Computed values

gaseous SiMe3(O2CH)⁺ (doublet, cation of: (formato)trimethylsilane) was studied in ωB97X-D3(BJ), where its ZPE equals 3.658 eV.

Rh(CH3C(O)CHC(CH2)O)(acac) adsorbed on Rh(111) precovered with 2.5 I per nm² (1.57 nm² cell, acac: acetylacetonate) was studied in rev-vdW-DF2, where its net Bader charge of the adsorbate equals -0.52 e, its change in surface work function after adsorption equals -0.54 eV and its highest unscaled harmonic adsorbate frequency ω_max equals 3091 cm^-1.

the aqueous cleavage of the Si-N bond of Si(OH)2-NH in the ring Si(OH)2NH(SiH2NH)3 (a cluster model of silicon nitride) by water (pure water, 3 explicit water molecules added, via the associative pathway) was studied in ωB97M-V/SMD//B3LYP-D4 (remark: this method missed its lab check; a lower path may exist; ωB97M-V's Si-N barriers are far below those from measured etch rates), where its overall free-energy barrier ΔG‡ (25 °C, largest climb from the reactants or any earlier minimum) equals 87.3 kJ/mol and its common logarithm of the transition-state theory (TST) rate per bond per second in pure water at 25 °C equals -2.5.

the reaction cyclo[CH(SiH3)CHCHCHCH]* → cyclo[CH(SiH2)CHCHCHCH]* + H* on Si-terminated C49-TiSi2(021) (axes a < c < b) was studied in optB88-vdW//rev-vdW-DF2 (remark: not checked against measurements), where its reaction energy for separately adsorbed reactants and products equals -0.05 eV.

the gas-phase dissociation AcOnBu⁺ (rearranged) → nBu + OAc⁺ (rearranged) (parent molecule: butyl acetate) was studied in ωB97M-V//ωB97X-D3(BJ) (remark: not checked against measurements), where its reaction energy for dissociation at 0 K equals 2.57 eV.

An N atom (in C6H18HfN3; bonded to 2 C and Hf) of the adsorbed product of the step O-H* + HfCp(NMe2)3 → O-Hf(NMe2)3* + CpH on hydroxylated m-HfO2(-111) slab with 2.3 singly coordinated and 2.3 bridge-bonded OH groups per nm² of surface (coverage = 0.76/nm2) was studied in r2SCAN ΔSCF on r2SCAN+rVV10 geometries (remark: not checked against measurements; the product may have lower forms), where its nitrogen 1s binding energy relative to that of N bonded to 2 C and one Hf in cyclopentadienyl tris(dimethylamino)hafnium vapour equals -0.29 eV, its N 1s core-electron binding-energy shift excluding final-state screening, relative to N coordinated by 2 C and Hf in gas-phase HfCp(NMe₂)₃ equals 0.49 eV and its screening part of the nitrogen 1s core-level shift measured from N with 2 C and one Hf as bonded neighbours in CpHf(NMe2)3 vapour equals -0.78 eV.

Within ωB97M-V//ωB97X-D3(BJ), the gas-phase reaction HfI4 + Si(NH2)3 → HfI3 + SiI(NH2)3 (second reactant: a molecular model of a K centre, which is a threefold Si with an unpaired electron; surface modeled: silicon nitride) (remark: not checked against measurements; the saddle lies below the separated products; another of the model's groups binds in the highest saddle, which may lie too low; strong spin-orbit coupling is left out) is found to have a doublet TS enthalpy relative to isolated reactants (T = 298 K) of -98.1 kJ/mol.

the gas-phase dissociative ionization e⁻ + InH3(PH3) → InH2(PH3)⁺ + H + 2 e⁻ was studied in PBE0-D3(BJ)//ωB97X-D3(BJ) (remark: not checked against measurements), where its thermochemical onset at 0 K equals 8.80 eV.

Within r2SCAN-D4//ωB97X-D3(BJ), the gas-phase reaction between GaF3 and atomic H yielding GaF2 and HF by abstraction (remark: the same calculation in ωB97M-V missed its lab check on activation energies) is found to have a doublet TS enthalpy relative to isolated reactants (T = 298 K) of -0.6 kJ/mol.

the aqueous conversion of [MoO2(C6H7O7)(OH)] (distorted octahedral, singlet, ligand bound by 1 alcohol O and 2 carboxyl O, protonated at carboxyl O ×3) to [MoO(C6H6O7)(OH)2] (octahedral, singlet, ligand bound by 1 alcohol O and 2 carboxyl O, protonated at carboxyl O ×2) (balanced by liquid water; ligand, in any protonation state: citrate) was studied in r2SCAN-D4/SMD//B3LYP-D4 with no outer waters (remark: not checked against measurements), where its standard free energy change ΔG° at 25 °C equals -0.1 kJ/mol.

Within scalar-relativistic r2SCAN, an isolated neutral Mg–Co atom pair (lowest electronic state found, unrestricted calculation) is found to have a net number of unpaired electrons at 0.15 Å of 1, a net number of unpaired electrons at 0.2 Å of 1, a net number of unpaired electrons at 0.25 Å of 1, a net number of unpaired electrons at 0.3 Å of 1, a net number of unpaired electrons at 0.35 Å of 1 and a net number of unpaired electrons at 0.4 Å of 1.

wurtzite AlN with 16.7% Be and 16.7% Ge on the cation sublattice (no applied stress, one SQS realization with cell contents Al32Be8Ge8N48, uniformly poled (one domain)) was studied in HSE06 hybrid DFT (remark: not checked against measurements), where its piezoelectric modulus e33 equals 1.19 C/m2, its piezoelectric modulus e31 equals -0.43 C/m2, its piezoelectric modulus e15 equals -0.23 C/m2 and its piezoelectric stress constant e31,f of a clamped thin film equals -0.74 C/m2.

Within ωB97M-V/SMD//B3LYP-D4, the aqueous cleavage of the Si-N bond of Si(NH2)F2-N(SiH3)2 (a cluster model of silicon nitride) by water (helped by H3PO4) (3 further explicit waters, etchant at 1 mol/L, associative path) (remark: this method missed its lab check) is found to have a ΔG of the reactant complex vs. separated reactants (25 °C) of 42.2 kJ/mol, a ΔG for forming the first intermediate, an adduct, from the separate reactants at 25 °C of 11.6 kJ/mol, a Gibbs free energy of the second intermediate (adduct) relative to the separated reactants at 25 °C of -15.7 kJ/mol, a free energy of the Si–O bond-forming transition state TS3 relative to the isolated reactants at 25 °C of -0.9 kJ/mol, a Gibbs free energy of the third intermediate (adduct) relative to the separated reactants at 25 °C of -29.3 kJ/mol and a G_TS4 − ΣG(isolated reactants) at 25 °C (cleavage of the Si–O bond and transfer of H) of -0.9 kJ/mol.

The bound Ar–vacancy pair, with the vacancy on the N site, in TiN [Fm-3m] was studied in r2SCAN meta-GGA (remark: not checked against measurements; the small cell strains the interstitial, raising its energy), where its log₁₀ cv for 50% Ar trapping at 100 °C (cv in vacancies per host atom) equals -88.4, its log₁₀ cv for 50% Ar trapping at 400 °C (cv in vacancies per host atom) equals -48.6 and its log₁₀ cv for 50% Ar trapping at 800 °C (cv in vacancies per host atom) equals -30.1.

an isolated neutral Li–Co atom pair (lowest electronic state found, relative to the separated-atom limit) was studied in scalar-relativistic MP2 (remark: not checked against measurements), where its interaction energy at a separation of 0.7 Å equals 58.61 eV, its interaction energy at a separation of 0.8 Å equals 33.64 eV, its interaction energy at a separation of 0.9 Å equals 19.77 eV, its interaction energy at a separation of 1 Å equals 12.44 eV, its interaction energy at a separation of 1.1 Å equals 8.079 eV and its interaction energy at a separation of 1.3 Å equals 3.222 eV.

Within DFT-LDA, Ce-doped Pca21 HfO2, 12.5% of cation sites, with (010)-layered dopants occupying adjacent cation planes in sequence (unstressed Hf28Ce4O64 supercell, single-domain, long axis labelled 1, positive 3 along the polarization relative to the fluorite parent phase) (remark: not checked against measurements) is found to have a piezoelectric modulus e33 of -1.77 C/m2, a piezoelectric modulus e31 of -1.02 C/m2, a piezoelectric modulus e32 of -1.15 C/m2, a piezoelectric modulus e15 of -0.07 C/m2 and a piezoelectric modulus e24 of 0.74 C/m2.

the reaction H2* + I* → HI* + H* on Si-terminated hexagonal MoSi2(10-11) was studied in harmonic transition-state theory on optB88-vdW//rev-vdW-DF2 (remark: the same calculation in rev-vdW-DF2 missed its lab check on barriers; DFT didn't follow the whole path), where its base-10 logarithm of the per-site reverse rate constant in s⁻¹ at 300 °C and unit coverages equals 9.4.

The (0001) intrinsic stacking fault with ...ABABCBCB... stacking in SiC [P6_3mc] (repeat distance 48 Å) was studied in TASK on r2SCAN geometries (remark: not checked against measurements), where its theoretical energy gap Eg of the pristine crystal (no fault) equals 3.053 eV.

Within r2SCAN meta-GGA, an O atom (bonded to 4 In; 3.86 Å from the defect) at an O vacancy holding one H (charge +1; as H on metal; the missing O was bonded to 3 In and 1 Zn; nearest metals In at 2.1 Å, In at 2.2 Å, Zn at 2.4 Å, In at 2.8 Å and In at 3.4 Å) in amorphous indium gallium zinc oxide with an atomic ratio of In:Ga:Zn = 10:1:1 (remark: such values missed their lab check; a learned potential made the glass) is found to have a NQCC C_Q for ¹⁷O of 1.73 MHz and an EFG tensor asymmetry of 0.41.

Within ωB97X-D3(BJ), gaseous SiH2(NEt2)2⁺ (doublet, cation of: bis(diethylamino)silane (BDEAS)) is found to have a N–Si–N angle of 110 °.

the gas-phase dissociative ionization e⁻ + HfBr(NMe2)2 → HfBr(NMe2) + NMe2⁺ + 2 e⁻ was studied in B2GP-PLYP-D3(BJ)//ωB97X-D3(BJ) (remark: not checked against measurements; the spin-orbit correction may lower a closed shell slightly too much; a ground state's spin is unsure; the ion is taken intact, though it has a lower isomer), where its thermochemical onset at 0 K equals 12.77 eV.

Within r2SCAN meta-GGA, an In atom (bonded to 4 O and 1 H; to 5 O without the defect; 1.94 Å from the defect) at an O vacancy holding one H (charge +1; as H on metal; the missing O was bonded to 2 In and 1 Ga; nearest metals Ga at 1.7 Å, In at 2.1 Å, In at 2.8 Å, Ga at 3.1 Å and Ga at 3.2 Å) in amorphous In-Ga oxide (In:Ga = 1:1) (remark: such values missed their lab check, which had only other elements; a learned potential made the glass) is found to have a C_Q(¹¹⁵In) of 176 MHz and an EFG tensor asymmetry of 0.35.

Ta(NtBu)(NEt2)3 adsorbed on bare Co(0001) (intact molecule, surface coverage 0.68 nm^-2) was studied in r2SCAN+rVV10 (remark: partly dissociated, with a bond stretched by over 18%), where its shortest bond from adsorbate Ta to surface Co equals 2.60 Å, its shortest bond from adsorbate N to surface Co equals 1.98 Å, its largest Δd(Ta-N) on adsorption equals 0.407 Å, its largest Δd(C-N) on adsorption equals 0.026 Å and its largest Δd(C-H) on adsorption equals 0.016 Å.

Within PBEsol on HSE06 geometries, an O_N-C_Si pair in beta-Si3N4 (charge -2, spin 1/2, on the N site with 3 Si at a mean 1.74 Å, about C1 symmetry, nucleus: Si with 4 N at 1.72 to 1.74 Å, 2.51 Å from the atom with the most spin) (remark: the isotropic part lacks core polarization) is found to have a ²⁹Si isotropic hf coupling (Axx + Ayy + Azz)/3 of -9.76 MHz and an anisotropic ²⁹Si hyperfine constant b (A∥ = a + 2b) of -0.89 MHz.